DFT results

AlCTa2 in P6_3/mmc, hexagonal, substitutional Au impurity at the Ta site by optB86b-vdW on r2SCAN geometries (remark: not checked against measurements) => solution energy (against bulk Au and bulk Ta) 2.75 eV
Al3Nb in I4/mmm, tetragonal, substitutional La impurity at the Nb site by optB86b-vdW on r2SCAN geometries (remark: not checked against measurements) => solution energy (against bulk La and bulk Nb) 2.68 eV